DFT results

## (101)-oriented α-cristobalite SiO2 with 4.9 single surface silanol groups per square nanometer, etch step (*O)2TiF2 + HF(g) → (*O)TiF3 + *OH (HF breaking the Ti-O back bond; once the site has reacted with 1 HF; Ti in place of the reacting Si atom; the site also has a dative bond to *OH), 1.63 nm² cell
r²SCAN+rVV10 results
remark: charges from the smooth valence density
sum of the Bader charges of the atoms from the gas phase (products adsorbed): 0.08 e

## adsorbate-free β-Si3N4(10-10), etch step HBr(g) → Br (on 1 Si) + H (on 1 N) (HBr splitting its H-Br bond, starting over Si and N), 1.32 nm² cell
r²SCAN+rVV10 results
remark: charges from the smooth valence density
net charge of the gas-derived atoms at the transition state from Bader analysis: 0.03 e